Compound; Space group; Theory; net spin moment [μB per atom]
BaMgSn; P4/nmm; DFT-r2SCAN; 0.00
ZrCu; Pm-3m; DFT-PBE; 0.20
LaPdCd₂; Cmcm; DFT-r2SCAN; 0.00
RbAlMo₂O₈; P3̄m1; r2SCAN+rVV10; 0.00
BaHgS2; Pmc21; r2SCAN+rVV10; 0.00
TiCrRe2; Fm-3m; DFT-PBE; 0.00
KGaSnO₄; Pmc2₁; DFT-r2SCAN; 0.00
CsPS₄; C2/m; r2SCAN+rVV10; 0.00
CaAuBi; P63mc; DFT-r2SCAN; 0.00
Ni3Sn-type LaAl₃; P6₃/mmc; DFT-r2SCAN; 0.00
BiAlTeO₆; P3̄1c; DFT-HSE06; 0.00
2H-SnS₂; -; DFT-r2SCAN; 0.00